First-principles data

* coloradoite (HgTe), uniaxial strain ∥ [111]: +1%: Stillinger-Weber (force field) strain energy 0.486 meV atom⁻¹, σ_uniaxial (tensile > 0) 0.465 GPa
* orthorhombic SnS (space group Pnma), biaxially strained by -3% in the (001) plane: DFT (LDA) strain energy 8.447 meV atom⁻¹, average in-plane stress (σ_xx + σ_yy)/2 (tensile > 0) -2.004 GPa
* rhombohedral In2Al3As2Sb3 (space group R3m), (0001) in-plane biaxial strain of -4.5%, no out-of-plane cell relaxation: SevenNet-0 (machine-learned potential) strain energy 45.87 meV atom⁻¹, average in-plane stress (σ_xx + σ_yy)/2 (tensile > 0) -6.017 GPa
* scheelite ScVO4, biaxially strained by +0.75% in the (001) plane: DFT (PBEsol) strain energy 1.201 meV atom⁻¹, average in-plane stress (σ_xx + σ_yy)/2 (tensile > 0) 2.462 GPa
* monoclinic KRbTl2O2 (space group Cm), biaxially strained by -0.8% in the (010) plane: DFT (PBEsol) strain energy 0.468 meV atom⁻¹, average in-plane stress (σ_xx + σ_yy)/2 (tensile > 0) -0.393 GPa
* rhombohedral RbBrF6 (space group R-3m), biaxially strained by +3% in the (10-10) plane: DFT (PBEsol) strain energy 2.175 meV atom⁻¹, average in-plane stress (σ_xx + σ_yy)/2 (tensile > 0) 0.631 GPa
* tetragonal Ag2ZnSnTe4 (space group I-4), biaxially strained by +2.25% in the (001) plane: DFT (r2SCAN) strain energy 4.161 meV atom⁻¹, average in-plane stress (σ_xx + σ_yy)/2 (tensile > 0) 0.900 GPa
* rhombohedral MgCd4Se5 (space group R3m), biaxially strained by -2.4% in the (0001) plane: PET-OMAD-S (machine-learned potential) strain energy 8.030 meV atom⁻¹, average in-plane stress (σ_xx + σ_yy)/2 (tensile > 0) -1.973 GPa
* rhombohedral BaCaS2 (space group R-3m), biaxially strained by +0.8% in the (0001) plane: DFT (PBEsol) strain energy 0.830 meV atom⁻¹, average in-plane stress (σ_xx + σ_yy)/2 (tensile > 0) 0.677 GPa
* orthorhombic ZnV2O6 (space group Amm2), biaxially strained by +1% in the (001) plane: MACE-MPA-0 (machine-learned potential) strain energy 1.496 meV atom⁻¹, average in-plane stress (σ_xx + σ_yy)/2 (tensile > 0) 1.501 GPa
* tetragonal Ga4As2BiP (space group I-4), (110) in-plane biaxial strain of +1.6%, no out-of-plane cell relaxation: DFT (PBEsol) strain energy 5.632 meV atom⁻¹, average in-plane stress (σ_xx + σ_yy)/2 (tensile > 0) 2.286 GPa
* trigonal Ge2As2Te5 (space group P-3m1), -2.25% axial strain along [11-20] at fixed cross-section: vdW-DF-cx strain energy 4.624 meV atom⁻¹, σ_uniaxial (tensile > 0) -2.480 GPa
* tetragonal In2GeTe (space group I-42d), biaxially strained by +1.6% in the (001) plane: DFT (PBEsol) strain energy 2.688 meV atom⁻¹, average in-plane stress (σ_xx + σ_yy)/2 (tensile > 0) 0.811 GPa
* monoclinic Cu5In (space group C2/m), (001) in-plane biaxial strain of +3%, no out-of-plane cell relaxation: PET-OMat-S (machine-learned potential) strain energy 18.20 meV atom⁻¹, average in-plane stress (σ_xx + σ_yy)/2 (tensile > 0) 6.606 GPa
* BeTe (space group F-43m), +1.5% biaxial strain in the (111) plane, other dimensions held: DFT (PBEsol) strain energy 4.108 meV atom⁻¹, average in-plane stress (σ_xx + σ_yy)/2 (tensile > 0) 2.181 GPa
* 2H-WS2, uniaxial strain ∥ [11-20]: +1.5%: GFN1-xTB (tight binding) strain energy 2.233 meV atom⁻¹, σ_uniaxial (tensile > 0) 2.737 GPa
* monoclinic fergusonite LuNbO4, biaxially strained by +1% in the (001) plane: DFT (PBEsol) strain energy 1.556 meV atom⁻¹, average in-plane stress (σ_xx + σ_yy)/2 (tensile > 0) 2.061 GPa
* hexagonal RbScTe2 (space group P6_3/mmc), biaxially strained by +1.6% in the (0001) plane: MS2 strain energy 2.961 meV atom⁻¹, average in-plane stress (σ_xx + σ_yy)/2 (tensile > 0) 0.954 GPa
* rhombohedral LiAuH2 (space group R-3m), uniaxial strain ∥ [0001]: +3%: mBEEF strain energy 1.468 meV atom⁻¹, σ_uniaxial (tensile > 0) 2.546 GPa
* trigonal GaAlNP (space group P3m1), uniaxial strain ∥ [0001]: +4.5%: MACE-MPA-0+D3(BJ) (machine-learned potential) strain energy 15.94 meV atom⁻¹, σ_uniaxial (tensile > 0) 7.427 GPa
* monoclinic Al8P5Sb3 (space group Pm), (010) in-plane biaxial strain of +2.25%, no out-of-plane cell relaxation: DFT (PBEsol) strain energy 12.04 meV atom⁻¹, average in-plane stress (σ_xx + σ_yy)/2 (tensile > 0) 3.519 GPa
* rhombohedral In2Al2PAs3 (space group R3m), +1.12% shear, axes [1-100] and [11-20]: DFT (PBEsol) strain energy 0.359 meV atom⁻¹, τ 0.415 GPa
* Al6P2AsSb3 (space group P3m1), -3% biaxial strain in the (11-20) plane: DFT (r2SCAN) strain energy 20.10 meV atom⁻¹, average in-plane stress (σ_xx + σ_yy)/2 (tensile > 0) -4.253 GPa
* cubic Ni2GeO4 (space group Fd-3m), biaxially strained by +2% in the (001) plane: PET-OMat-S (machine-learned potential) strain energy 6.603 meV atom⁻¹, average in-plane stress (σ_xx + σ_yy)/2 (tensile > 0) 5.028 GPa
* rhombohedral BaBiO3, +2.25% shear, axes [1-100] and [0001]: DFT (PBEsol) (remark: doubtful: the cells may differ in a second way, such as a distortion that only some of them made, so their differences needn't come from the stated change) strain energy -0.376 meV atom⁻¹, τ 0.703 GPa
* orthorhombic Al2O3 (space group Cmc2_1), biaxially strained by +2% in the (001) plane: DFT (r2SCAN) strain energy 7.881 meV atom⁻¹, average in-plane stress (σ_xx + σ_yy)/2 (tensile > 0) 5.038 GPa
* Ca2AuBi (space group Fm-3m), -1.5% biaxial strain in the (001) plane: hybrid DFT (HSE06) strain energy 4.225 meV atom⁻¹, average in-plane stress (σ_xx + σ_yy)/2 (tensile > 0) -1.669 GPa
* antifluorite Ca2Sn, +2% axial strain along [001] at fixed cross-section: DFT (r2SCAN) strain energy 2.933 meV atom⁻¹, σ_uniaxial (tensile > 0) 1.351 GPa
* Cu2ZnSnS4 (space group I-42m), +2.25% uniaxial strain along [100], other dimensions held: DFT (PBEsol) strain energy 3.112 meV atom⁻¹, σ_uniaxial (tensile > 0) 2.268 GPa
* tetragonal CsZnTlF4 (space group I4mm), uniaxial strain ∥ [001]: +1%: DFT (PBEsol) strain energy 0.014 meV atom⁻¹, σ_uniaxial (tensile > 0) 0.323 GPa
* MnP-type NiGe, biaxially strained by +0.8% in the (010) plane: MACE-MPA-0 (machine-learned potential) strain energy 0.613 meV atom⁻¹, average in-plane stress (σ_xx + σ_yy)/2 (tensile > 0) 0.889 GPa
* beta-Al2TiO5 (space group Cmcm), biaxially strained by +0.75% in the (100) plane: PET-MAD-S 1.6 (machine-learned potential) strain energy 1.040 meV atom⁻¹, average in-plane stress (σ_xx + σ_yy)/2 (tensile > 0) 2.156 GPa